Simulation summary

At the r2SCAN on HSE06 geometries level, Co_Zr in monoclinic zirconium oxide (space group P2₁/c, No. 14) (charge 0, spin 5/2, about C1 symmetry, nucleus: O with 1 Co at 1.84 Å and 2 Zr at 2.11 to 2.18 Å, 1.84 Å from the atom with the most spin) (remark: in a test radical the isotropic part was over 25% off the all-electron value) shows an isotropic hyperfine parameter a for ¹⁷O of -20.5 MHz and a ¹⁷O anisotropic HFCC A_aniso (A∥ = A_iso + 2A_aniso) of 3.62 MHz. According to ωB97X-D3(BJ), gaseous In(OH)(Me-amd)2⁻ (doublet, rearranged, anion of: bis(N,N'-dimethylacetamidinato)(hydroxo)indium) has a zero-point energy EZP of 7.468 eV. At the r2SCAN level, an O vacancy with added F near the HfO₂/Si(001) interface (6.5 Å into the amorphous HfO2 from interface 1, the upper (001) face of Si against HfO2) (remark: one site in one model; not checked against measurements) shows a binding energy with respect to atomic F (positive = exothermic binding), q = +1 → +1 of 6.91 eV and a binding energy Eb with respect to a free F atom (EF at the Si CBM, Eb > 0 if bound) of 6.91 eV. At the DD-RSH-CAM level, Sn_Se in Ge4 S1 Se3 (space group P-1, No. 2) (an ordered alloy, on the 2i site with 3 Ge neighbours at a mean 2.57 Å) (remark: a charge may not be stable; a lower state may be missing) shows a FWHM at 300 K of the luminescence from hole capture by a centre of charge -1 of 0.24 eV.